First-principles data

Crystal & Space group & Method & Mean atomic volume [Å³/atom] \\
\hline
Pt$_{3}$Sn$_{4}$ & No. 12 & SG4 & 20.4 \\
ScGa$_{3}$O$_{6}$ & No. 187 & SevenNet-l3i5 (machine-learned potential) & 11.3 \\